First-principles data

[DFT (r2SCAN)] sodium gold bismuth phosphide (Na4Au2BiP) in Amm2, no. 38: electron effective mass along a = 0.081 m_0, electron effective mass along [010] = 0.51 m_0, electron effective mass along c = 0.64 m_0
[r²SCAN+rVV10] ordered Cs1.5K0.5Te in P-4m2, no. 115: ab-plane effective electron mass = 0.33 m_0, electron effective mass along c = 0.34 m_0
[r²SCAN+rVV10] thallium praseodymium neodymium selenide (Tl3PrNd2Se6) in C2/m, no. 12: electron effective mass along a = 0.50 m_0, electron effective mass along [010] = 0.51 m_0, effective mass of electrons along the ab-plane normal = 4.0 m_0
[r²SCAN+rVV10] francium ytterbium chloride (Fr2YbCl4) in I4/mmm, no. 139: ab-plane effective electron mass = 0.37 m_0, electron effective mass along c = 0.40 m_0
[r²SCAN+rVV10] C6H8Li2O10S2 in P-1, no. 2: electron effective mass at 17° from the a axis = 15 m_0, electron effective mass at 18° from the normal to the ac plane = 34 m_0
[r²SCAN+rVV10] magnesium scandium indium telluride (MgScInTe3) in Cmcm, no. 63: electron effective mass along a = 0.54 m_0, electron effective mass along [010] = 0.58 m_0, electron effective mass along c = 2.5 m_0
[r²SCAN+U] FrNiFeF6 in Imma: electron effective mass along [010] = 4.0 m_0
[DFT (r2SCAN)] sodium chromium vanadium sulfide (Na3CrV2S6) in C2/m, no. 12: electron effective mass along a = 0.57 m_0, electron effective mass along [010] = 1.8 m_0